First-principles data

Calculations on the reaction O-H* + Ru(EtCp)2 → O-Ru(EtCp)* + EtCpH (Ru(EtCp)2 = bis(ethylcyclopentadienyl)ruthenium) at a full inhibitor layer of (dimethylamino)dimethyl(3,3,3-trifluoropropyl)silane (bound by SiMe2(C2H4CF3)(NMe2) + H* → SiC5H10F3* + C2H7N; 0.7 per nm²) on SiOCH, modeled as methylated amorphous SiO2 with 2.8 Si-CH3 and 1.4 OH per nm² (1.45 nm² periodic slab model) with r²SCAN+rVV10 (remark: an unconfirmed saddle; includes a rearrangement of the surface; one patch of a glass that a learned potential made; the slab may have a lower form) yield a reacting H-C distance at the transition state of 1.38 Å, a reacting Ru-O distance at the transition state of 2.14 Å, a reacting O-H distance at the transition state of 1.23 Å, a reacting Ru-C distance at the transition state (shortest of 5) of 2.17 Å and a reacting Ru-C distance at the transition state (longest of 5) of 3.05 Å.